Simulation summary

vdW-DF-C09 predicts that the Cd_In defect in a sheet of GaInSe2 (1 of 9 replaced) (remark: doubtful: it includes the strain energy of another functional's geometry) has a substitutional energy of 1.19 eV. PET-MAD-S 1.6 (machine-learned potential) gives the Si_Al defect in AlInSb2 (space group R3m) (+0.75% equibiaxial strain in (0001) ∥ cubic {111}, replacing 1 in every 7) a substitutional energy of 1.22 eV. HSEsol gives Bi3SbSe3Te3 (space group Cm) (remark: doubtful: it includes the strain energy of another functional's geometry) a ΔE_mix vs. C2/m Sb4Se3Te3 and C2/m Bi4Se3Te3 of -1.478 meV per atom. r2SCAN meta-GGA gives the I_Te defect in Hf2S2SeTe (space group P3m1) (1 of 4 replaced) (remark: doubtful: it includes the strain energy of another functional's geometry) a substitutional energy of -0.01 eV. HSE06@PBE predicts that the V_Cd^0 defect in a sheet of HgCd2Cl6 (27-atom simulation cell) has a calculated widest DOS gap near the Fermi level EF of 3.343 eV, a calculated ε(lowest unoccupied) − ε(highest occupied) of 0.860 eV, a M_tot per cell of 1.998 μ_B and a largest atomic spin magnetic moment of 0.145 μ_B. HSE06 hybrid DFT predicts that V2TaMoO8 (space group Cm) has a net magnetization of 0.42 μB/atom. DFT (PBEsol) predicts that TaNbN2 (space group P-6m2) has a bulk modulus K of 354 GPa. When PbS (Fm-3m) is measured, the ionisation energy is 5 eV (photoemission threshold). HSE06 hybrid DFT predicts that the (001) surface of galena (lead(II) sulfide) (space group Fm-3m) (9.0 Å thin film) has an ionization energy of 4.88 eV. vdW-DF2 gives the V_Se^0 defect (site 3 of 4) in Mo3NbSe8 (space group Pmm2) (24-atom simulation cell) a D(E) averaged from about 0.4 eV below to about 0.4 eV above EF of 0.417 states/eV per atom. r2SCAN meta-GGA predicts that F substituting for O (6-fold site) in Sr2ZrRuO6 (space group I4/m) (16.7% F) has a D(E) averaged from about 0.4 eV below to about 0.4 eV above EF of 0.229 states/eV per atom, a DOS spin polarization near EF of -66.77 %, a M_tot per cell of 1 μ_B and a largest atomic spin magnetic moment of 0.791 μ_B. DFT (PBEsol) gives CoMoSi (space group F-43m) a cell length a of 5.497 Å, a ρ of 7.317 g cm⁻³, an average nearest-neighbor distance of 2.380 Å and a shortest nearest-neighbor distance of 2.380 Å. PBE+D3 gives the (110) surface of 3C-silicon carbide (space group F-43m) (hydrogen-terminated film, 6.2 Å thick) (remark: doubtful: it includes the strain energy of another functional's geometry) an excess energy per unit surface area vs. the bulk and free H2 molecules of 0.066 J m⁻². DFT (PBEsol) predicts that a neutral In-on-La antisite in LaCu2In (space group Fm-3m) (32-atom cell) has a D(E) averaged from about 0.4 eV below to about 0.4 eV above EF of 0.450 states/eV per atom. Measurements on LiI (Fm-3m) find an electron affinity of 1.4 eV. PBEsol+D3(BJ) gives the (110) surface of LiI (lithium iodide) (space group Fm-3m) (6.4 Å thin film) a conduction band minimum below the vacuum level of 2.17 eV. DFT (PBE) predicts that the (11-20) surface of VTiHfN3 (space group P3m1) (7.7 Å thin film) (remark: doubtful) has a D(E) averaged from about 0.2 eV below to about 0.2 eV above EF of 0.630 states/eV per atom. PET-OMat-S (machine-learned potential) predicts that the V_Nb^0 defect in CoNb4P (space group P4/mcc) (24-atom host supercell, chemical potentials taken from the elemental phases) has a formation enthalpy of 2.86 eV. In the lab, FeB (Pnma) shows a work function of 3.6 eV. DFT (PBEsol) predicts that the (110) surface of FeB (space group I41/amd) (6.2 Å film) has an E_vac − EF of 5.27 eV. RPBE gives a slab model of the (0001) surface of Ag (elemental silver) (approx. thickness 7 Å, Ni instead of the outermost Ag) a net magnetization of 0.43 μB/atom. DFT-LDA predicts that Ni4Pt3Mn5 (space group Pm) (remark: not the ground state; doubtful) has a net magnetization of 0.78 μB/atom. r2SCAN meta-GGA predicts that the Si_i^0 defect in Ni5Pt3Si8 (space group Pm) (32-atom host supercell, chemical potentials taken from the elemental phases) (remark: doubtful: it includes the strain energy of another functional's geometry) has a formation enthalpy of 2.09 eV. Measurements on GaP (F-43m) find a smallest direct gap of 2.78 eV (zincblende, 300 K). HSE06@PBE predicts that zincblende gallium(III) phosphide has a calculated smallest valence-to-conduction band gap at the same k-point of 2.734 eV. DFT (PBE) predicts that Pb3SiGe2C6 (space group P31m) has an atomic volume of 15.1 Å³ per atom. DFT (PBE) predicts that GaInNAs (space group P3m1) has a D(E) averaged from about 0.2 eV below to about 0.2 eV above EF of 0.114 states/eV per atom. DFT (PBE) gives the (010) surface of TiHfN2 (space group C2/m) (7.7 Å thin film) (remark: doubtful: it includes the strain energy of another functional's geometry) a surface energy σ of 2.77 J m⁻².